Computed values

Compound & Symmetry & Case & Functional & Remark & Result & experiment \\
\hline
TlI & I4/mmm & neutral I interstitial, under +1% of biaxial strain in the (001) plane, 32-atom cell & PBE & doubtful & net spin magnetic moment per cell 0.497 Bohr magnetons; maximum site-projected spin moment 0.123 Bohr magnetons & - \\
w-BN(10-10) slab & P63mc & 4.4 Å thick layer & PBEsol & - & CBM depth below vacuum 1.23 eV & BN (cubic, F-43m): electron affinity = -0.3 eV \\
NaAlSi & - & (100)-oriented film, ca. 8 Å thick & r²SCAN & - & CBM depth below vacuum 3.19 eV & - \\
PdNi(100) slab & Pmmn & 6.7 Å thick layer & PBE & - & average DOS within approximately ±0.2 eV of the Fermi level 1.831 states/eV per atom; DOS spin polarization near EF -75.81 %; maximum site-projected spin moment 0.922 Bohr magnetons & - \\
corundum-type Ti2O3(0001) slab & - & 4.7 Å thick layer & LDA & - & work function Φ 3.78 eV & Ti2O3 (R-3c): work function = 3.9 eV (single crystal, (10-12) face, UHV cleaved) \\
zinc-blende SiGe & F-43m & (110) surface, 6.0 Å film, hydrogen-capped & HSE06@PBE & - & ionisation energy 5.08 eV & - \\
Pt2Al3 & P-3m1 & neutral Pt self-interstitial, supercell size: 30 atoms & PBE & doubtful & average DOS within approximately ±0.4 eV of the Fermi level 0.201 states/eV per atom & - \\
Li2SnN2(11-20) slab & P-3m1 & 9.8 Å thick layer & PBE+D3(BJ) & doubtful: it includes the strain energy of another functional's geometry & surface energy 1.90 J/m^2 & - \\
vacancy-ordered double perovskite Cs2PtBr6 & - & vanadium incorporated on the Pt sublattice, sublattice concentration 1/4 & r²SCAN & - & substitutional energy -2.37 eV & - \\
Si3C(11-20) slab & R3m & 8.2 Å thick layer & LDA & - & work function Φ 4.76 eV & - \\
ZrTiSi2 & Pmc21 & (010) surface, 10.3 Å film & SevenNet-l3i5 (machine-learned potential) & - & surface energy 2.05 J/m^2 & - \\
ordered In0.75Al0.25As & Pm & - & PBEsol & - & E_form -0.24 eV atom⁻¹ & - \\